Computed values

[PET-OMat-S (machine-learned potential)] VWMo₂Si₈(010) surface (Cmm2, no. 35), 3.9 Å thin film: surface energy = 2.18 J/m2
[PET-OMAD-S (machine-learned potential)] ordered Hg₀.₂₅Zn₀.₇₅S(11-20) surface (P3m1, no. 156), 5.8 Å thin film: surface energy = 0.39 J/m2
[r²SCAN+SOC] Zr₃Au₂In(110) surface (P4/mmm, no. 123), 8.7 Å thin film (remark: doubtful: it includes the strain energy of another functional's geometry): surface energy = 1.43 J/m2
[PET-OMat-S (machine-learned potential)] Au₆AgSn₈(10-11) surface (R-3, no. 148), 13.1 Å thin film: surface energy = 0.41 J/m2